ordered In0.6Al0.4P (space group I-4m2), -2% isotropic strain within the (001) plane by r2SCAN -> strain component in the direction normal to (001) 2.084 %
InAl2BN4 (space group P-42m), +3% biaxial strain in the (001) plane by r2SCAN -> strain component in the direction normal to (001) -3.095 %
ScRuCo2C (space group P4/mmm), +1% biaxial strain in the (001) plane by r2SCAN -> strain component in the direction normal to (001) -0.408 %
ordered Mg0.5Hg0.5Te (space group P-4m2), +0.5% isotropic strain within the (001) plane by HSE06 -> strain component in the direction normal to (001) -0.674 %
CsK3H4 (space group I4/mmm), +2.4% biaxial strain in the (001) plane by r2SCAN -> strain component in the direction normal to (001) -0.738 %
Ca1 La1 Ru2 Sn2 (space group P4mm), +3% isotropic strain within the (001) plane by r2SCAN -> strain component in the direction normal to (001) -1.759 %
Ga3 P2 Sb1 (space group I-4m2), +2.4% isotropic strain within the (001) plane by r2SCAN -> strain component in the direction normal to (001) -2.111 %
As2 K1 Ta1 (space group I-42d), -0.8% isotropic strain within the (001) plane by HSE06 -> strain component in the direction normal to (001) 1.262 %
ordered ZnS0.5Se0.5 (space group P-4m2), +2.4% isotropic strain within the (001) plane by r2SCAN -> strain component in the direction normal to (001) -2.921 %
Cs2 F4 Sr1 (space group I4/mmm), -0.5% isotropic strain within the (001) plane by r2SCAN -> strain component in the direction normal to (001) 0.293 %
Cd1 Ge1 N2 (space group I-42d), +1.6% isotropic strain within the (001) plane by r2SCAN -> strain component in the direction normal to (001) -2.408 %
Na2CsNbO4 (space group I-42m), -1% biaxial strain in the (001) plane by r2SCAN -> strain component in the direction normal to (001) 1.016 %
Gd2BiO2 (space group I4/mmm), +2% biaxial strain in the (001) plane by PBEsol -> strain component in the direction normal to (001) -1.409 %
Rh1 Ti2 (space group I4/mmm), -1.2% isotropic strain within the (001) plane by r2SCAN -> strain component in the direction normal to (001) 1.203 %
Ag1 Ba1 Ga3 (space group I4mm), +1.6% isotropic strain within the (001) plane by r2SCAN -> strain component in the direction normal to (001) -1.454 %
At1 H4 N1 (space group Imm2), -2% isotropic strain within the (001) plane by r2SCAN -> strain component in the direction normal to (001) 1.910 %